Calculations on the strontium vanadium fluoride SrVF₄ (C2/c) with r2SCAN + spin-orbit coupling yield an orbital magnetic moment of vanadium with spins along [101] of -0.028 μ_B.
Calculations on Li (Im3̄m) with rVV10 yield a longitudinal sound speed c_l of 5.91 km s⁻¹, a shear wave velocity of 2.76 km s⁻¹ and a Θ_D of 300 K. Experiment gives it a longitudinal speed of sound of 6030 m/s (bcc, 293 K), a transverse speed of sound of 2820 m/s (β (bcc, A2)) and a Debye temperature of 344 K (bcc).
With HSE, we obtain for the palladium rhodium oxide PdRhO₃ (Cmmm) a theoretical band-gap energy of 0.2 eV.
Calculations on the rubidium mercury fluoride Rb₃HgF₆ (P2₁/c) with r²SCAN yield a principal EFG component V_zz at the Hg site of -22.7 ×10²¹ V/m², an EFG asymmetry parameter η at the Hg site of 0.18, an absolute value of the nuclear quadrupole coupling constant of mercury of 212 MHz and a highest zero-field quadrupole resonance frequency of the Hg nuclei of 107 MHz.
Calculations on the strontium iridium germanide Sr₃Ir₂Ge₄ (C2/m) with r²SCAN yield a principal EFG component V_zz at the Ir site of 8.01 ×10²¹ V/m², an EFG asymmetry parameter η at the Ir site of 0.78, an absolute value of the nuclear quadrupole coupling constant of iridium of 158 MHz and a highest zero-field quadrupole resonance frequency of the Ir nuclei of 86.7 MHz.
With r²SCAN, we obtain for CaIr2Zn2B (P4/mmm) an absolute value of the nuclear quadrupole coupling constant of iridium of 479 MHz and a highest zero-field quadrupole resonance frequency of the Ir nuclei of 256 MHz.
Calculations on the 193Ir Mössbauer spectrum of La₈Ir₃PdAu₄ intermetallic (R3̄m) with r²SCAN yield an Ir Mössbauer ΔE_Q of -0.96 mm/s, a principal EFG component V_zz at the Ir site of -6.24 ×10²¹ V/m² and an EFG asymmetry parameter η at the Ir site of 0.07.
With r2SCAN + spin-orbit coupling, we obtain for InSbTe₂ (R3m) (remark: The undoped crystal's own electrons and holes change the coefficient by 10 μV/K or more up to 10²⁰ per cm³ at 300 K, up to 10²⁰ at 600 K and up to 10²⁰ at 900 K, and the second set's often at heavier doping and lower temperature too. Those values hang on the overlap, and on giving electrons and holes the same relaxation time. r2SCAN can close a real gap. HSE06 gives these bands no gap) a Seebeck coefficient S of the undoped material at 900 K of 1 μV/K.
With r²SCAN, we obtain for Ba2Pd2Pt (Immm) a principal EFG component V_zz at the Pt site of -22.7 ×10²¹ V/m² and an EFG asymmetry parameter η at the Pt site of 0.83.
Calculations on the 189Os Mössbauer spectrum of Na2AgOsCl8 (P2/m) with r2SCAN+rVV10 yield a quadrupolar coupling constant at the Os nucleus of 14.27 mm/s, a principal EFG component V_zz at the Os site of 20.0 ×10²¹ V/m² and an EFG asymmetry parameter η at the Os site of 0.05.
With r²SCAN, we obtain for Ti₃Pt₂Ga intermetallic (P4/mmm) a Curie–Weiss θ of 288 K.
Calculations on Co₂PdPt₄Cu intermetallic (P4mm) with r2SCAN + spin-orbit coupling yield an anisotropy constant K of 3.77 MJ/m³, a magnetocrystalline anisotropy (MCA) of 1.3 meV per magnetic atom, a magnetocrystalline anisotropy field μ₀H_A of 16 T, a κ (magnetic hardness) of 3.72 and a theoretical (BH)_max of 68 kJ/m³.
With r2SCAN+rVV10 shifted to the HSE06 gap, we obtain for PbY2Br2 (R-3m) a direct optical absorption coefficient α at λ = 589 nm of 19 per μm.
Calculations on MnTeS₂ (P2/m) with r2SCAN+rVV10 yield a principal EFG component V_zz at the Te site of -58.4 ×10²¹ V/m² and an EFG asymmetry parameter η at the Te site of 0.25.
Calculations on a nickel-on-silicon substitution (Ni_Si) in Hf₁₆.₆₇Si₁₆.₆₇O₆₆.₆₇ glass (mean over sites) with HSE (remark: this method missed its lab check; a learned potential made the glass; only 3 of 6 sites gave a value) yield an unrelaxed charge transition level from E_VBM, -1 → 0 in the -1 geometry of 0.32 eV and a vertical CTL (-1 → 0) depth from the CBM of 5.62 eV.
Calculations on In0.3125Al0.6875As0.3125P0.6875/Al0.5Ga0.5As0.9375P0.0625 on GaAs(001) with HSE06 + spin-orbit coupling yield a band offset CBM(Al₀.₅Ga₀.₅As₀.₉₃₇₅P₀.₀₆₂₅) − CBM(In₀.₃₁₂₅Al₀.₆₈₇₅As₀.₃₁₂₅P₀.₆₈₇₅) of 0.234 eV.
With r²SCAN, we obtain for the 193Ir Mössbauer spectrum of IrPt6Zn (C2/m) an Ir Mössbauer ΔE_Q of 0.61 mm/s, a principal EFG component V_zz at the Ir site of 3.44 ×10²¹ V/m² and an EFG asymmetry parameter η at the Ir site of 0.96.
With r²SCAN, we obtain for 4H-SiC (0001̄) with an YCo₃ overlayer a specific interfacial energy of 0.81 J/m².
With r²SCAN, we obtain for Ba₄GeO (C2/c) a Drude plasma frequency of 0.28 eV, a v_F,rms of 1.34 ×10⁵ m/s, a ρλ of 939 ×10⁻¹⁶ Ω m², a ħω_p,min of 0.17 eV, a max. plasma freq. of 0.40 eV and a resistivity × MFP along the best axis of 498 ×10⁻¹⁶ Ω m².
With r²SCAN, we obtain for the 197Au Mössbauer spectrum of ZrPt₂Au intermetallic (I4̄m2) an Au Mössbauer ΔE_Q of -0.01 mm/s.
With HSE06 + spin-orbit coupling, we obtain for holes in 8H-SiC (P63mc) a Seebeck coefficient S at T = 900 K and doping concentration 1e+18 cm⁻³ of 747 μV/K, a Seebeck coefficient S at T = 900 K and doping concentration 1e+19 cm⁻³ of 549 μV/K, a Seebeck coefficient S at T = 900 K and doping concentration 1e+20 cm⁻³ of 352 μV/K and a Seebeck coefficient S at T = 900 K and doping concentration 1e+21 cm⁻³ of 169 μV/K.
With r2SCAN + spin-orbit coupling, we obtain for the cobalt aluminum boride Co₂AlB₂ (P4/mbm) an orbital moment of B for c-axis magnetisation of 0.002 μ_B, an orbital magnetic moment of cobalt with spins along [110] of 0.012 μ_B and an orbital magnetic moment of boron with spins along [110] of 0.003 μ_B.
Calculations on RuAgBrCl₆ (P1) with r2SCAN+rVV10 shifted to the HSE06 gap yield a direct optical absorption coefficient α at λ = 589 nm of 12 per μm and a maximum theoretical PV efficiency for a 0.5-micrometer-thick absorber (direct absorption only) of 28.5 %.
Calculations on VNiIr2 (R-3m) with r2SCAN + spin-orbit coupling yield an orbital moment of Ni for c-axis magnetisation of 0.020 μ_B and a Ni orbital magnetic moment (spin quantization axis along a) of 0.011 μ_B.